{"compound": "the gas-phase dissociative electron attachment e⁻ + SiHCl2 → SiHCl + Cl⁻", "method": "CCSD(T)//ωB97X-D3(BJ)", "remark": "not checked against measurements", "thermodynamic threshold energy at 0 K [eV]": -0.24}
{"compound": "Cl⁻ formation from gaseous FeCl2(CO)3 by electron-induced ion-pair dissociation, leaving FeCl(CO)3⁺", "method": "r²SCAN-D4//ωB97X-D3(BJ)", "remark": "not checked against measurements; a ground state's spin is unsure", "thermodynamic threshold energy at 0 K [eV]": 6.93}